With r²SCAN+rVV10, we obtain for Ge2SbInTe5 (space group P3m1) (-2.4% (0001) biaxial strain) a cell parameter a of 4.137 Å, a c-axis lattice parameter of 35.24 Å, a ρ of 6.484 g cm⁻³, an average nearest-neighbor distance ⟨d_NN⟩ of 2.890 Å, a shortest bond length from Sb to its first coordination sphere of 2.957 Å and a maximum distance from Sb to its first-shell neighbors of 3.188 Å. In experiments on unstrained Ge2SbInTe5 (trigonal, P-3m1), the density is 6.4356 g/cm³ (X-ray density from lattice parameters).

Calculations on DyCeFe2Si2 (space group P4mm) with PET-OMat-S (machine-learned potential) yield a stiffness matrix element C44 of 26.20 GPa, a ν (Hill average) of 0.284, a polycrystalline P-wave velocity of 4.566 km/s, a transverse sound velocity v_t of the polycrystalline aggregate of 2.510 km/s and a Debye temperature from elastic wave velocities of 318.8 K.